DFT results

When the Y(Hf) defect in polar orthorhombic HfO2 (space group Pca2_1, orthorhombic) (charge 0, spin 1/2, about C1 symmetry, nucleus: Hf with 7 O at 2.05 to 2.20 Å, 3.18 Å from the atom with the most spin) is calculated with DD-PBE0 on HSE06 geometries (remark: a lower, rearranged state exists; the defect's images may have set the spin's place; the electron may be partly the host's own; the isotropic part lacks core polarization), the isotropic ¹⁷⁷Hf hyperfine coupling a is -7.00 MHz and the axial ¹⁷⁷Hf hyperfine coupling b (A∥ = a + 2b) is -0.25 MHz.